Calculated properties

## F occupying the oxygen site in a-InGaZnO4 cooled from the melt at 3 K/ps, fluoride-type F with nearest neighbors Ga and In at 2.11 and 2.19 Å, defect in the +1 state
r2SCAN meta-GGA results
remark: a learned potential made the glass
highest harmonic vibrational frequency of the defect atoms (host fixed): 339 1/cm
q_Bader of that F: -0.80 e